DFT results

| crystal | space group | system | method | remark | surface formation energy [J m-2] |
|---|---|---|---|---|---|
| orthorhombic CaLa3Ga4 | #59 | (001) face | r²SCAN+rVV10 | - | 0.6 |
| BaAs | P-62m | (11-20) surface | r2SCAN | - | 0.6 |
| ScTi2Ni4Pd5 | P4/mmm | (113) surface, no spin | r2SCAN | - | 2.0 |
| tetragonal CaOs2Si2 | #139 | (001) face | r2SCAN | - | 1.4 |
| orthorhombic Lu2Cu2O5 | #33 | (102) face | r²SCAN+U+rVV10 | may be polar | 1.5 |
| tetragonal MnCo4Ge6 | #121 | (110) face | r2SCAN | - | 1.3 |
| orthorhombic FeRuGa6 | #65 | (021) face, no spin | r2SCAN | may be polar | 1.4 |
| orthorhombic BaAcSiO3N | #62 | (101) face | r2SCAN | - | 0.8 |
| rhombohedral Y2RuIr3 | #166 | (10-11) face | r2SCAN | - | 2.1 |
| monoclinic WSi2 | #15 | (11-2) face | r2SCAN | - | 2.1 |
| tetragonal Zn8Ga4TaSb3N16 | #81 | (001) face | r2SCAN | - | 1.8 |
| CaBi2O4 | P42/mbc | (210) surface | r2SCAN | - | 0.5 |